CoPd₃Ni₂ (space group C2/m, no. 12), uniaxial strain ∥ [001]: -3%
functional: LDA
V/N: 12.3 Å3/atom